Computed values

When Sn-doped InAs (F-43m, 6.6×10²⁰ cm⁻³, 3.7% of In sites substituted) (periodically arranged neutral impurities, cell dimensions from r2SCAN+rVV10 for the undoped crystal, no spin-orbit interaction) is calculated with LAK on r2SCAN geometries (remark: not checked against measurements; the sampled k-points may miss some valleys), the EF − EC (undoped host with the same number of electrons in jellium) is 1.213 eV.
When F-doped β-Ga2O3 (C2/m, 1.67% of O sites substituted, 9.5×10²⁰ cm⁻³) (dopants: neutral and periodic, site neighbors: 3 Ga (1 tetrahedral), lattice: undoped r2SCAN, site symmetry: m, SOC: off) is calculated with HSE06 on r2SCAN geometries (remark: not checked against measurements; another form is close in energy, and other methods may prefer it), the EF − EC (undoped host with the same number of electrons in jellium) is 1.071 eV.
We ran r2SCAN on Ti-substituted ZnO (P63mc, Zn-site dopant fraction 6.25%, dopant concentration 2.6×10²¹ cm⁻³) (periodically doped with neutral impurities, r2SCAN cell parameters from before doping, excluding SOC) (remark: not checked against measurements) and found that its Fermi energy referenced to the CBM (RBA, dopant-free host, same electron density) is 1.769 eV and its density of states at the Fermi energy for a rigid-band model of the pristine host with equal electron density is 3.3e+21 per eV per cm³.
When InGaZnO4 (R3m) with F on 1.56% of the O sites (7.7×10²⁰ cm⁻³) (crystal with Ga and Zn in separate layers, periodic array of neutral dopants, site beside 1 Ga and 3 Zn, at the undoped r2SCAN lattice, site symmetry 3m, no spin-orbit coupling) is calculated with r2SCAN (remark: not checked against measurements; another form is close in energy, and other methods may prefer it), the Fermi energy referenced to the CBM (RBA, dopant-free host, same electron density) is 1.000 eV and the density of states at the Fermi energy for a rigid-band model of the pristine host with equal electron density is 1.5e+21 per eV per cm³.